Calculated properties

Calculations on YbGeTe₃ (P-31m, No. 162) with r2SCAN+rVV10 yield a Fermi-level DOS including spin-orbit effects of 0.99 per eV per atom.

With r²SCAN, we obtain for scandium rhodium phosphide (ScRh₃P₂) (C2/m, No. 12) a ρ × λ (worst axis) of 107 ×10⁻¹⁶ Ω m².

Calculations on strontium nickel silver germanide (SrNiAgGe₂) (I-4m2, No. 119) with r²SCAN yield a volume of 19.5 Å3/atom.

Calculations on Fe₂CoPdPt₄ intermetallic (P4mm, No. 99) with r²SCAN yield an electronic density of states at the Fermi level N(E_F) of 0.74 per eV per atom.

With r²SCAN, we obtain for lithium tantalum oxide (Li₄TaO₄) (I4/m, No. 87) a magnetic moment per atom of 0.00 μB/atom.

With r2SCAN+rVV10, we obtain for YAtBr₂ (C2/m, No. 12) a density of states effective mass of holes of 4.2 m_e, a valence band effective density of states N_v at 300 K of 2.2e+20 cm^-3 and a ΔE(VB1–VB2) of 0.03 eV.

Calculations on lanthanum copper aluminum germanide (LaCuAl₄Ge₂) (R-3m, No. 166) with r²SCAN yield a dip position in the reflection spectrum of 410 nm and a reflectance at the dip of 47 %.

Calculations on thallium cadmium fluoride (R3c, No. 161) with r²SCAN yield a formation enthalpy of -2.26 eV atom⁻¹.

With r2SCAN+rVV10, we obtain for potassium thallium strontium bromide (KTlSr₂Br₆) (R3, No. 146) a Br 4p-band center vs. VBM (occupied states) of -1.31 eV.

Calculations on germanium diselenide (Ibam, No. 72) with HSE yield a theoretical electronic band gap of 1.79 eV. When GeSe2 (amorphous, glass) is measured, the optical gap is 2.24 eV (approximate).

With HSE, we obtain for Sr2AuO2Cl (R-3m) a theoretical electronic band gap of 3.90 eV.

With r²SCAN, we obtain for CaVTeO₆ (P-31c, No. 163) a pressure coefficient of the band gap dE_g/dP of -6.7 meV/GPa, a theoretical change in band gap per unit volumetric strain of 0.66 eV, a theoretical dE_g^dir/d ln V of 0.30 eV, a log-log slope of magnetic moment versus volume of 0.31 and an incompressibility K of 99.1 GPa.

With HSE, we obtain for C₁₁H₁₄N₄O₉Zn (P-1, No. 2) a theoretical electronic band gap of 3.84 eV.

With r2SCAN+rVV10, we obtain for KCaTaS4 (P21/m) a size of the Ca NMR quadrupolar coupling C_Q of 1.95 MHz, a frequency of the uppermost Ca NQR line of 0.409 MHz, a principal EFG component V_zz at the Ta site of -11.4 ×10²¹ V/m², a η of the EFG at Ta of 0.81, a size of the Ta NMR quadrupolar coupling C_Q of 876 MHz and a frequency of the uppermost Ta NQR line of 175 MHz.

Calculations on bismuth copper bromide (BiCu₂Br₆) (P-1, No. 2) with r2SCAN+U+rVV10 yield a convex hull distance ΔE_hull of 46 meV per atom, a theoretical density of 5.16 g cm⁻³ and a SOC-corrected formation energy of -0.539 eV atom⁻¹.

With r2SCAN+rVV10, we obtain for AgXeF₉ (I4/m, No. 87) an average net Bader charge per Ag atom of 1.55 e, an average net Bader charge per Xe atom of 3.40 e and an average net Bader charge per F atom of -0.55 e.